Relaxed structures from a DFT study of N on P's site at the P core of the 30° Shockley partial in BP (F-43m)

They can include metastable forms and reference structures, such as a clean host or a free molecule. Learned potentials proposed many of the starting structures, and made any amorphous part.

The defect in the dipole's cell (B288NP287, charge -1, net moment 1 μB), relaxed in r2SCAN:
576
Lattice="17.1489 -15.7539 0.7958 16.2748 15.7539 -0.6512 0 0 12.8304" pbc="T T T"
P 10.005 7.534 -0.247
B 11.877 8.186 -0.155
B 23.019 8.228 -0.196
P 13.763 4.896 -0.102
P 19.339 4.917 -0.083
B 15.619 5.554 -0.082
B 21.18 5.587 -0.125
P 15.606 7.52 -0.094
P 21.169 7.548 -0.134
B 17.46 8.174 -0.089
P 17.468 10.137 -0.067
P 11.894 10.163 -0.136
B 13.769 10.806 -0.076
B 19.317 10.788 -0.085
P 17.543 2.289 -0.014
B 13.804 2.926 -0.049
B 19.378 2.953 -0.039
P 19.346 12.749 -0.032
P 13.817 12.774 -0.012
B 15.691 13.429 0.013
P 10.277 -0.417 0.138
P 15.79 -0.335 0.084
B 12.096 0.271 0.074
B 17.62 0.324 0.065
B 21.467 -2.28 0.212
B 10.131 -2.452 0.257
P 23.418 -5.55 0.361
B 25.289 -4.865 0.449
B 8.575 -4.753 0.382
N 8.573 -3.103 0.369
P 25.293 -2.86 0.408
P 6.745 -5.57 0.47
B 4.909 -2.361 0.575
B 27.211 -2.252 0.73
P 4.966 -0.368 0.714
B 3.181 0.324 0.788
P 32.96 -0.337 0.928
B 31.147 0.336 0.971
P 3.368 2.301 0.958
B 5.272 2.932 1.034
P 27.366 -0.281 1.09
P 5.309 4.909 1.103
B 27.598 3.029 1.229
P 27.617 4.972 1.257
B 7.189 5.546 1.255
B 9.069 8.209 1.323
P 9.141 2.23 1.426
P 25.767 2.399 1.412
P 10.961 4.894 1.422
B 23.935 5.619 1.372
P 23.926 7.562 1.377
B 10.997 2.92 1.488
B 22.141 2.972 1.504
P 16.558 4.904 1.531
P 22.107 4.933 1.465
B 12.822 5.557 1.481
B 18.404 5.561 1.521
P 12.813 7.529 1.465
P 18.388 7.521 1.509
B 14.677 8.18 1.506
B 20.234 8.178 1.481
P 14.69 10.148 1.529
P 20.234 10.13 1.499
B 16.552 10.799 1.547
P 7.692 -0.586 1.611
B 20.403 0.334 1.642
P 14.757 2.28 1.579
P 20.316 2.299 1.565
B 16.602 2.94 1.577
P 16.595 12.765 1.605
B 18.452 13.422 1.596
B 16.824 -12.772 1.747
P 13.019 -0.35 1.703
P 18.572 -0.329 1.672
P 24.075 -0.273 1.668
B 9.377 0.286 1.709
B 14.85 0.316 1.675
P 14.967 -13.433 1.754
P 16.867 -10.808 1.806
B 18.729 -10.157 1.824
P 18.745 -8.189 1.848
B 15.034 -7.529 1.842
P 15.017 -5.569 1.831
B 16.862 -4.914 1.821
P 11.227 -2.993 1.829
P 16.815 -2.951 1.774
B 7.769 -2.529 1.768
B 13.07 -2.309 1.764
B 18.66 -2.294 1.772
B 13.185 -10.137 1.853
P 13.188 -8.182 1.871
B 9.487 -7.526 1.944
B 20.608 -7.538 1.889
P 9.477 -5.564 1.948
P 20.6 -5.566 1.872
B 11.319 -4.939 1.889
B 22.461 -4.902 1.93
P 22.429 -2.928 1.864
B 24.282 -2.231 1.922
P 24.353 -8.215 2.029
B 25.762 0.539 1.987
P 26.233 -5.552 2.097
B 5.799 -4.981 2.093
P 5.864 -3.047 2.091
B 28.116 -4.922 2.253
P 28.155 -2.948 2.321
B 6.04 0.253 2.292
B 30.057 -2.313 2.396
P 2.265 -0.345 2.373
B 0.448 0.329 2.417
P 30.242 -0.332 2.56
B 28.464 0.34 2.636
P 6.226 2.234 2.628
P 28.512 2.336 2.776
B 8.135 2.861 2.938
P 8.133 4.864 2.902
B 26.694 5.634 2.876
B 24.839 3.121 2.977
P 24.839 5.023 2.971
B 10.005 5.544 2.992
P 10.005 7.535 2.961
B 23.003 8.187 3.011
P 11.96 2.27 3.139
P 23.056 2.338 3.113
P 13.768 4.904 3.105
P 19.339 4.91 3.124
B 15.622 5.559 3.126
B 21.178 5.573 3.081
P 15.609 7.525 3.113
P 21.161 7.528 3.072
B 11.877 8.188 3.054
B 17.464 8.178 3.117
P 17.475 10.143 3.139
P 11.892 10.167 3.075
B 13.768 10.808 3.136
B 19.328 10.795 3.119
B 23.089 0.357 3.218
P 17.546 2.287 3.192
B 13.81 2.938 3.16
B 19.382 2.948 3.167
P 13.813 12.776 3.202
P 19.381 12.758 3.159
B 15.686 13.43 3.226
P 17.728 -13.44 3.339
P 15.799 -0.334 3.286
P 21.302 -0.315 3.281
B 12.076 0.307 3.294
B 17.633 0.323 3.268
B 14.073 -12.76 3.385
B 19.603 -12.781 3.364
P 14.101 -10.799 3.437
P 19.652 -10.815 3.428
B 15.951 -10.148 3.42
P 15.96 -8.185 3.442
B 17.813 -7.533 3.447
P 17.799 -5.568 3.434
B 14.084 -4.918 3.434
P 14.023 -2.959 3.381
P 19.608 -2.949 3.401
B 15.866 -2.298 3.359
B 21.455 -2.279 3.422
P 10.248 -0.37 3.355
B 21.527 -10.173 3.488
P 10.419 -8.174 3.537
P 21.546 -8.195 3.508
B 12.264 -7.531 3.486
P 12.25 -5.581 3.479
B 19.652 -4.914 3.455
P 8.553 -3.03 3.524
B 10.351 -2.334 3.45
B 23.417 -7.541 3.599
P 23.42 -5.551 3.568
B 8.568 -4.972 3.588
P 25.305 -2.873 3.609
P 6.724 -5.62 3.675
B 25.294 -4.871 3.654
B 4.972 -2.348 3.763
B 27.235 -2.264 3.92
P 5.068 -0.37 3.894
B 25.798 0.535 3.874
B 3.239 0.316 3.966
P 27.476 -0.294 4.189
P 32.944 -0.337 4.157
B 31.124 0.335 4.204
P 3.379 2.296 4.157
B 5.279 2.929 4.228
P 5.312 4.908 4.302
B 27.612 3.037 4.405
P 25.791 2.394 4.476
P 27.621 4.978 4.453
B 7.191 5.545 4.46
B 9.069 8.21 4.532
P 9.125 2.227 4.637
P 10.958 4.893 4.632
B 23.933 5.615 4.608
P 23.924 7.555 4.605
B 10.991 2.918 4.698
B 22.136 2.971 4.723
P 16.56 4.906 4.738
P 22.103 4.93 4.682
B 12.822 5.556 4.689
B 18.405 5.561 4.727
P 12.814 7.528 4.672
P 18.388 7.521 4.717
B 14.679 8.18 4.713
B 20.233 8.175 4.688
P 14.695 10.148 4.736
P 20.235 10.129 4.707
P 24.179 -0.267 4.764
P 14.763 2.285 4.785
P 20.312 2.297 4.781
B 16.605 2.942 4.784
B 16.558 10.8 4.752
P 16.608 12.765 4.806
B 18.472 13.424 4.796
P 13.036 -0.343 4.901
P 18.561 -0.33 4.896
B 9.289 0.282 4.943
B 14.861 0.321 4.875
B 20.386 0.332 4.872
P 14.962 -13.433 4.968
B 16.821 -12.772 4.96
P 16.866 -10.808 5.015
B 18.728 -10.155 5.033
B 15.034 -7.528 5.05
P 15.017 -5.568 5.039
B 16.861 -4.914 5.029
P 11.285 -2.978 5.046
P 16.81 -2.952 4.98
B 13.107 -2.307 4.988
B 18.655 -2.295 4.98
B 13.188 -10.134 5.058
P 13.189 -8.182 5.078
P 18.745 -8.187 5.055
B 20.609 -7.535 5.096
P 20.602 -5.562 5.078
B 11.321 -4.937 5.088
B 22.467 -4.897 5.135
P 22.439 -2.92 5.067
B 24.305 -2.224 5.113
P 24.354 -8.215 5.236
B 9.498 -7.557 5.167
P 9.492 -5.618 5.167
B 7.632 -2.427 5.207
P 26.23 -5.549 5.307
B 5.801 -4.981 5.306
P 5.813 -3.039 5.346
B 28.111 -4.916 5.465
P 28.146 -2.938 5.538
P 7.636 -0.536 5.517
B 5.934 0.308 5.546
B 30.044 -2.307 5.611
P 2.297 -0.343 5.562
B 0.478 0.329 5.61
P 30.158 -0.322 5.795
P 6.198 2.261 5.848
B 28.313 0.365 5.874
P 28.467 2.345 5.989
B 8.126 2.868 6.149
P 8.13 4.866 6.112
B 26.704 5.611 6.089
B 24.9 2.966 6.178
P 24.872 4.939 6.176
B 10.004 5.546 6.2
P 10.006 7.535 6.168
B 22.996 8.196 6.22
P 11.967 2.272 6.345
P 23.08 2.316 6.315
P 13.77 4.906 6.313
P 19.335 4.911 6.333
B 15.624 5.56 6.334
B 21.172 5.575 6.29
P 15.61 7.525 6.321
P 21.158 7.529 6.281
B 11.878 8.187 6.26
B 17.464 8.178 6.326
P 17.474 10.142 6.348
P 11.895 10.164 6.28
B 13.772 10.807 6.34
B 19.326 10.794 6.33
B 23.223 0.36 6.4
P 17.542 2.288 6.401
B 13.815 2.941 6.367
B 19.376 2.95 6.376
P 13.823 12.774 6.404
P 19.361 12.757 6.382
B 15.702 13.43 6.429
P 17.738 -13.44 6.542
P 15.789 -0.334 6.5
P 21.373 -0.318 6.469
B 12.115 0.31 6.493
B 17.618 0.323 6.48
B 14.052 -12.766 6.596
B 19.61 -12.782 6.566
P 14.092 -10.802 6.646
P 19.655 -10.816 6.633
B 15.946 -10.15 6.628
P 15.958 -8.186 6.65
P 17.8 -5.567 6.642
B 14.084 -4.919 6.644
P 14.04 -2.958 6.6
P 19.611 -2.946 6.607
B 15.873 -2.298 6.575
B 21.465 -2.28 6.627
P 10.311 -0.362 6.551
B 21.529 -10.175 6.693
P 21.547 -8.196 6.714
B 12.263 -7.536 6.694
B 17.812 -7.533 6.655
P 12.246 -5.581 6.686
B 19.655 -4.913 6.662
B 10.36 -2.337 6.653
P 10.421 -8.196 6.755
B 23.417 -7.54 6.806
P 23.418 -5.55 6.776
B 8.579 -5.009 6.795
P 8.571 -3.091 6.785
P 25.292 -2.86 6.823
P 6.724 -5.621 6.885
B 25.289 -4.865 6.865
B 4.927 -2.342 6.992
B 27.211 -2.251 7.145
P 4.984 -0.35 7.131
B 3.19 0.326 7.199
P 32.967 -0.336 7.342
B 31.151 0.335 7.386
P 3.369 2.304 7.371
B 5.269 2.944 7.447
P 27.366 -0.28 7.505
P 5.307 4.915 7.516
B 27.598 3.031 7.647
P 27.616 4.975 7.676
B 7.189 5.548 7.669
B 9.07 8.21 7.738
P 9.139 2.233 7.844
P 25.767 2.4 7.828
P 10.961 4.896 7.839
B 23.934 5.613 7.79
P 23.924 7.553 7.796
B 10.998 2.924 7.904
B 22.14 2.969 7.921
P 16.559 4.905 7.947
P 22.105 4.929 7.882
B 12.824 5.559 7.897
B 18.405 5.561 7.937
P 12.814 7.531 7.88
P 18.389 7.522 7.926
B 14.679 8.181 7.921
B 20.234 8.176 7.898
P 14.693 10.15 7.945
P 20.237 10.131 7.916
P 14.761 2.284 7.996
P 20.315 2.297 7.98
B 16.604 2.942 7.993
B 16.556 10.801 7.962
P 16.607 12.767 8.024
B 18.472 13.424 8.02
P 13.024 -0.344 8.124
P 18.571 -0.33 8.088
P 24.074 -0.273 8.083
B 9.364 0.289 8.136
B 14.854 0.32 8.094
B 20.402 0.333 8.058
P 14.968 -13.433 8.169
B 16.826 -12.773 8.162
P 16.868 -10.808 8.221
B 18.73 -10.157 8.239
P 15.017 -5.569 8.247
B 16.862 -4.915 8.237
P 16.813 -2.952 8.193
B 13.105 -2.307 8.201
B 18.659 -2.294 8.189
P 7.653 -0.54 8.159
B 13.185 -10.137 8.27
P 13.188 -8.183 8.287
P 18.745 -8.189 8.262
B 15.033 -7.529 8.259
B 20.608 -7.538 8.303
P 20.6 -5.566 8.286
B 11.319 -4.936 8.298
B 22.461 -4.902 8.345
P 11.281 -2.978 8.259
P 22.428 -2.928 8.279
B 24.281 -2.231 8.337
P 24.353 -8.214 8.444
B 9.498 -7.557 8.382
P 9.49 -5.617 8.386
B 7.651 -2.43 8.432
B 25.761 0.539 8.402
P 26.233 -5.551 8.512
B 5.804 -4.977 8.516
P 5.823 -3.033 8.556
B 28.117 -4.921 8.668
P 28.156 -2.948 8.735
B 6.015 0.296 8.738
B 30.06 -2.313 8.81
P 2.276 -0.342 8.79
B 0.455 0.328 8.834
P 30.244 -0.332 8.975
P 6.212 2.256 9.049
B 28.465 0.34 9.051
P 28.513 2.336 9.192
P 8.131 4.866 9.318
B 26.694 5.634 9.305
B 8.127 2.865 9.354
B 24.839 3.121 9.395
P 24.839 5.023 9.391
B 10.004 5.545 9.408
P 10.005 7.536 9.377
B 23.003 8.186 9.429
P 23.056 2.338 9.529
P 13.767 4.903 9.521
P 19.339 4.909 9.54
B 15.622 5.559 9.542
B 21.178 5.572 9.498
P 15.609 7.524 9.529
P 21.16 7.527 9.489
B 11.876 8.188 9.469
B 17.464 8.178 9.534
P 11.892 10.167 9.49
B 19.329 10.795 9.539
B 23.089 0.357 9.634
P 11.958 2.267 9.555
P 17.547 2.287 9.608
B 13.809 2.936 9.576
B 19.382 2.947 9.583
P 17.475 10.143 9.555
B 13.768 10.808 9.55
P 13.813 12.776 9.616
P 19.388 12.758 9.602
B 15.687 13.43 9.641
P 15.801 -0.335 9.705
P 21.302 -0.315 9.696
B 12.072 0.304 9.718
B 17.635 0.323 9.685
P 17.73 -13.44 9.754
B 14.074 -12.76 9.8
B 19.604 -12.781 9.779
P 19.652 -10.815 9.844
B 15.951 -10.148 9.835
P 14.026 -2.96 9.815
P 19.609 -2.95 9.817
B 15.869 -2.298 9.788
B 21.455 -2.279 9.838
P 10.24 -0.374 9.781
P 14.101 -10.799 9.853
B 21.527 -10.172 9.905
P 15.96 -8.185 9.858
P 21.546 -8.195 9.924
B 12.264 -7.531 9.903
B 17.814 -7.533 9.862
P 12.25 -5.58 9.891
P 17.799 -5.569 9.85
B 14.085 -4.919 9.851
B 19.653 -4.915 9.871
B 10.349 -2.337 9.865
P 10.419 -8.175 9.974
B 23.417 -7.541 10.015
P 23.42 -5.551 9.983
B 8.567 -4.972 10.008
P 25.305 -2.873 10.024
P 6.723 -5.621 10.096
B 25.294 -4.871 10.069
P 8.553 -3.03 10.062
B 4.985 -2.347 10.219
B 27.235 -2.264 10.334
P 5.063 -0.368 10.325
B 25.798 0.534 10.29
B 3.237 0.316 10.395
P 27.476 -0.295 10.603
P 32.945 -0.337 10.572
B 31.125 0.335 10.619
P 3.378 2.297 10.576
B 5.274 2.935 10.65
P 5.31 4.911 10.723
B 27.613 3.035 10.822
P 25.792 2.393 10.892
P 27.622 4.975 10.873
B 7.19 5.546 10.876
B 9.068 8.211 10.947
P 10.954 4.887 11.047
B 23.934 5.621 11.025
P 23.926 7.564 11.025
P 9.112 2.219 11.053
B 10.982 2.909 11.112
B 22.137 2.973 11.139
P 22.105 4.934 11.098
B 12.818 5.552 11.105
B 18.405 5.561 11.143
P 12.812 7.525 11.088
P 18.388 7.52 11.133
B 14.676 8.177 11.128
B 20.232 8.175 11.104
P 20.231 10.126 11.124
P 24.18 -0.267 11.179
P 14.76 2.28 11.201
P 20.313 2.299 11.197
B 16.603 2.94 11.199
P 16.559 4.903 11.154
P 14.692 10.145 11.151
B 16.554 10.798 11.168
P 16.6 12.764 11.224
B 18.459 13.422 11.217
P 13.033 -0.351 11.319
P 18.564 -0.33 11.312
B 14.858 0.316 11.293
B 20.387 0.333 11.288
P 14.963 -13.433 11.383
B 16.822 -12.773 11.375
P 16.866 -10.808 11.43
B 18.729 -10.155 11.448
B 16.862 -4.915 11.445
P 16.814 -2.952 11.4
B 13.079 -2.31 11.423
B 18.658 -2.294 11.399
B 9.267 0.268 11.379
B 13.188 -10.134 11.474
P 13.19 -8.181 11.494
P 18.745 -8.188 11.471
B 15.035 -7.529 11.466
B 20.609 -7.536 11.512
P 15.017 -5.569 11.456
P 20.603 -5.563 11.494
B 11.32 -4.939 11.497
P 11.233 -2.991 11.482
P 22.44 -2.92 11.482
B 24.305 -2.225 11.528
B 9.487 -7.526 11.606
P 9.48 -5.566 11.605
B 22.467 -4.897 11.551
P 24.353 -8.214 11.652
P 26.23 -5.549 11.722
B 5.792 -4.987 11.726
P 5.853 -3.054 11.808
B 28.111 -4.917 11.88
B 7.753 -2.532 11.89
P 28.145 -2.939 11.952
B 30.042 -2.308 12.025
P 2.288 -0.345 11.982
B 0.473 0.329 12.029
B 5.929 0.278 11.975
P 7.641 -0.578 12.059
P 30.157 -0.323 12.21
B 28.313 0.363 12.289
P 6.199 2.248 12.265
P 28.468 2.342 12.404
P 8.128 4.866 12.528
B 26.703 5.615 12.504
B 8.123 2.867 12.565
B 24.901 2.967 12.593
P 24.872 4.941 12.591
B 10.003 5.543 12.615
P 23.081 2.318 12.73
B 23.224 0.361 12.815
P 11.95 2.25 12.758
P 21.375 -0.317 12.884
P 17.736 -13.44 12.959
B 14.052 -12.766 13.011
B 19.609 -12.783 12.984
P 19.654 -10.816 13.05
B 15.947 -10.15 13.044
P 14.031 -2.959 13.015
P 19.614 -2.946 13.022
B 15.87 -2.298 12.991
P 14.093 -10.802 13.061
B 21.529 -10.175 13.112
P 15.959 -8.186 13.065
P 21.547 -8.196 13.132
B 12.262 -7.534 13.11
B 17.813 -7.533 13.07
P 12.244 -5.579 13.101
P 17.801 -5.567 13.057
B 14.082 -4.919 13.059
B 19.655 -4.912 13.078
P 10.419 -8.189 13.171
B 23.416 -7.54 13.222
